Simulation summary

At the PBE+D3(BJ) level, PtS2Se2Sn in No. 6 shows a computed minimum direct band gap of 0.565 eV.